| crystal | symmetry | system | functional | remark | result |
|---|---|---|---|---|---|
| reactant complex of the gas-phase abstraction W((CH3)3CN)2(N(CH3)2)2 + H → W((CH3)3CN)2(CH3NCH2)(N(CH3)2) + H2 | - | multiplicity: doublet | ωB97X-D3(BJ) | - | interatomic distance R(C-H) for the bond cleaved during the reaction 1.11 Å; MBO of the C–H bond that breaks in the reaction 0.93; internuclear distance R(H–H) of the bond created by the reaction 2.85 Å; MBO(H–H) for the bond made in the reaction 0.00 |
| zirconium silicate | I41/amd, no. 141 | complex formed by an aluminum substitutional on silicon and an aluminum substitutional on silicon, charge -1, spin 1/2, about Cs symmetry, nucleus: Zr with 8 O at 2.11 to 2.34 Å, 2.34 Å from the atom with the most spin | PBEsol on HSE06 geometries | this charge is never the stable one | ⁹¹Zr quadrupole coupling constant CQ -13.9 MHz; local spin population from Voronoi analysis -0.008 electrons |
| AuAl2 | Fm-3m | Y on Al's site, rich limits set by the pure elements or spontaneous vacancies, ignoring other compounds | PBEsol on r2SCAN geometries | not checked against measurements; may not be converged with the cell's size | solution energy of Y under Au-rich conditions, relative to bulk Y -0.17 eV; solution energy of Y under Al-rich conditions, relative to bulk Y 0.50 eV |
| amorphous Ga-Zn mixed oxide with a molar Ga-to-Zn ratio of 2:1 | - | O atom (bonded to 2 Ga and 1 Zn at 1.83 to 1.97 Å), melt-quench model no. 5, without defects | r2SCAN with semicore states | such values missed their lab check; a learned potential made the glass | ¹⁷O QCC (C_Q) 5.11 MHz |
| monolayer of WS2 | - | one impact of a neutral 15 eV Ar atom, incident along the normal, aimed at a point 0.1 Å from the highest W atom, on a line that passes 1.77 Å from S at the top and 1.80 Å from S at the top, slab at 0 K, depths below the host's highest atom, negative above it | r2SCAN molecular dynamics | one trajectory, not a mean | increase in potential energy at t = 74.4 fs 8.80 eV; increase in potential energy at t = 90.5 fs 8.07 eV; increase in potential energy at t = 103.9 fs 4.87 eV; increase in potential energy at t = 116.7 fs 2.36 eV; increase in potential energy at t = 160.5 fs 4.30 eV; increase in potential energy at t = 499.6 fs 5.71 eV |
| amorphous In-Ga-Zn oxide (In:Ga:Zn = 1:1:2) | - | O atom (neighbours Ga at 1.85 Å (which has 4 O), Zn at 1.92 Å (5 O), In at 2.04 Å (5 O); 3.28 Å from the defect) at an O vacancy (charge 0; the missing O was bonded to 1 In, 1 Ga and 2 Zn; nearest metals Ga at 1.6 Å, In at 1.6 Å, Zn at 2.7 Å, Zn at 2.9 Å and Ga at 3.1 Å), 1 eV broadening, energy scale calibrated to ZnO's measured peak | r2SCAN with a full core hole | such values missed their lab check; a learned potential made the glass | oxygen K-edge photoabsorption onset (defined by σ reaching 0.25 Mb) 531.61 eV; centroid energy of the O K-edge absorption spectrum between 528 and 548 eV 538.79 eV; O K-edge XAS peak position (1st of 4 peaks) 532.7 eV; O K-edge photoabsorption peak location (no. 2 of 4) 537.3 eV; photon energy at the 3rd of 4 O K-edge absorption maxima 541.4 eV; energy of the 4th of 4 peaks in the oxygen K-edge X-ray absorption spectrum 545.9 eV |
| Rh(MeCp)(chd) adsorbed on Rh(211) precovered with 1.7 (MeCp) per nm² | - | 1.78 nm² cell, chd: 1,3-cyclohexadiene | rev-vdW-DF2 | an adsorbed state may be short-lived; the layer has a lower arrangement that the search missed | shortest Rh(adsorbate)–Rh(surface) bond length 2.64 Å; closest C(ads)–Rh(surf) contact 2.11 Å; maximum C-C bond length within the adsorbate 1.54 Å; maximum Rh–C bond distance in the adsorbate 2.25 Å |
| bare anatase TiO2(101) | - | C atom (bonded to O and 2 C; one of 2 alike) of intact adsorbed acetylacetone (enol), coverage 0.86 per nm² | r2SCAN on r2SCAN+rVV10 geometries | - | ground-state partial charge on C from Bader analysis 0.81 e |
| gaseous Mo(vtms)(CO)4 | - | name: tetracarbonyl(vinyltrimethylsilane)molybdenum | binary-encounter-Bethe (BEB) theory on G0W0 levels//ωB97X-D3(BJ) | not checked against measurements; a structure keeps a stray imaginary mode | total electron impact ionisation cross-section at 8 eV 0.164 Å²; total electron impact ionisation cross-section at 10 eV 1.33 Å²; total electron impact ionisation cross-section at 12 eV 2.69 Å²; total electron impact ionisation cross-section at 15 eV 5.64 Å²; total electron impact ionisation cross-section at 20 eV 13.4 Å²; total electron impact ionisation cross-section at 30 eV 24.9 Å² |
| SiH2I2 adsorbed on Si-terminated tetragonal WSi2(112) precovered with 6.4 Br per nm² | - | 1.24 nm² cell | rev-vdW-DF2 | the surface itself rearranges; the layer has a lower arrangement that the search missed | adsorbate I–Si bond length 2.46 Å; maximum Si–H bond distance in the adsorbate 1.49 Å |
| amorphous In-Ga mixed oxide with a molar In-to-Ga ratio of 1:1 | - | Ga atom (bonded to 5 O; 3.94 Å from the defect) at an O vacancy with one H 3.2 Å away (charge -1; as H on metal; the missing O was bonded to 1 In and 2 Ga; the metals nearest to the vacant site are In at 1.7 Å, Ga at 1.7 Å, Ga at 2.2 Å, Ga at 2.6 Å and Ga at 3.5 Å) | r2SCAN meta-GGA | such values missed their lab check; a learned potential made the glass; metals trap two of the electrons, and in HSE06 such forms are almost never as stable as charge +1; includes a lasting rearrangement of the glass | ⁷¹Ga quadrupole coupling C_Q (eQV_zz/h) 5.9 MHz; asymmetry ηQ of the quadrupole coupling tensor 0.74 |
| ordered Hf0.5Zr0.5O2 | P21, no. 4 | phosphorus in an interstitial position, chemically ordered alloy | r2SCAN meta-GGA | the guest may have taken a host atom's site; this charge state isn't settled | P–Hf nearest-neighbour bond length for charge -5 2.40 Å |